Computed values

Crystal & System & Functional & Remark & Result \\
\hline
Zr solute atom at the [1$\bar{1}$0]-axis Σ11 symmetric tilt CSL boundary on the (113) plane of fcc Cu & most stable site, solute coverage of 1 atom per 0.85 nm² & r2SCAN meta-GGA & - & smallest Zr-Cu spacing around the Zr solute 2.62 Å; Zr solute charge from Bader analysis 1.55 e; zirconium solute atomic volume from Voronoi analysis 13.7 Å3 \\
Zr at the Cu(111)/TiN(111) coincidence interface with Ti-terminated TiN & lowest-energy site, one solute atom per 0.66 nm², 4:3 surface unit cell match, twist angle 30°, TiN strain -2.4% and -2.4% & r2SCAN meta-GGA & an idealized interface, with no sites tried inside the TiN & smallest Zr-Cu spacing around the Zr solute 2.58 Å; smallest Zr-Ti spacing around the Zr solute 2.61 Å; Zr solute charge from Bader analysis 1.19 e; Hirshfeld-projected local moment on the Zr impurity atom 0.00 μ_B; zirconium solute atomic volume from Voronoi analysis 14.0 Å3 \\